orthorhombic carbon monoxide (Pnma, no. 62) by rVV10 → wavenumber of the lowest-lying optical phonon at the Brillouin zone centre (negative if imaginary) 40.16 1/cm
rhombohedral HfPtS<sub>2</sub> (R-3m, no. 166) by rev-vdW-DF2 → N(E) within ~0.2 eV of E<sub>F</sub> 0.653 states/eV per atom, mean Fermi speed 3.592 10⁵ m/s
rhombohedral Ag<sub>2</sub>PbSnCl<sub>6</sub> (R3, no. 146) by DFT-HSE06 → B<sub>0</sub> 15 GPa
tetragonal AlGaSe<sub>5</sub> (I-4, no. 82), at 1.5 GPa by r2SCAN+D3(BJ)-ATM → wavenumber of the lowest-lying optical phonon at the Brillouin zone centre (negative if imaginary) 94.12 1/cm, average ε<sub>∞</sub> 9.560, directionally averaged long-wavelength refractive index 3.092, extraordinary minus ordinary refractive index -0.716